First-principles data

Calculations on a shorted capacitor of polar (Pca21) Hf0.5Zr0.5O2 (001) between Ti-ended TiN(111) electrodes (8 cation planes thick, ordered alloy, rock-salt TiN strained to fit the film, abrupt single-domain model, polarization counted from cubic fluorite, polarized from bottom to top, with one added O atom between cation planes 6 and 7 from the bottom, one per 79 Å², neutral cell, planes counted from the interface that the polarization points away from) with r2SCAN+rVV10 (remark: not checked against measurements; the film became distorted at an interface) yield a shift of the local bands in cation layer 1 caused by the defect, measured from the Fermi energy of 0.00 eV, a shift of the local bands in cation layer 2 caused by the defect, measured from the Fermi energy of 0.02 eV, a shift of the local bands in cation layer 3 caused by the defect, measured from the Fermi energy of 0.04 eV, a shift of the local bands in cation layer 4 caused by the defect, measured from the Fermi energy of 0.05 eV, a shift of the local bands in cation layer 5 caused by the defect, measured from the Fermi energy of 0.04 eV and a shift of the local bands in cation layer 6 caused by the defect, measured from the Fermi energy of -0.02 eV.